compound  symmetry  method  magnetization M [μB/atom]
CoPd$_{2}$  Cmcm  PBEsol  0.87
LaFeN$_{2}$  P3$_{1}$21  OFR2  0.38